First-principles data

With LDA, we obtain for CuAu-ordered AlInAs2 (space group P-4m2) a cell volume per atom of 24.7 Å3/atom. Calculations on the (010) surface of Ga5P4As (space group Cm) (5.9 Å film) with PBE0@PBE yield an E$_{vac}$ − E$_{VBM}$ of 6.07 eV. Calculations on a 2D sheet of Bi$_3$SbTe$_6$ (space group Cm) (2 monolayers) with LDA yield a calculated direct gap E$_g$,dir of 0.527 eV. With PBE, we obtain for the (11-20) surface of Al2AsBi (space group P3m1) (12.8 Å film) a mean NN distance of 2.544 angstrom, a film thickness measured between the outermost atomic centers of 11.90 angstrom and a minimum nearest-neighbour distance of 2.439 angstrom. Calculations on delafossite PdCoO2 (space group R-3m) with PET-OMat-S (machine-learned potential) yield a cell volume per atom of 10.5 Å3/atom. Calculations on alpha-Bi$_2$Se$_3$ with rSCAN (remark: doubtful: it includes the strain energy of another functional's geometry) yield a heat of formation of -0.41 eV per atom. Measurements on it find a formation enthalpy of -33.45 kcal/mol (298 K, thermochemical measurement). With PET-OMAD-S (machine-learned potential), we obtain for CuAuHf$_4$ (space group C2/m) (remark: without LO-TO splitting) a highest phonon wavenumber at q = 0 (without LO–TO splitting) of 166 cm-1. Calculations on the (11-20) surface of Al2PSb (space group P3m1) (10.2 Å film) with PET-OMat-S (machine-learned potential) yield a γ$_{surf}$ of 0.45 J/m2.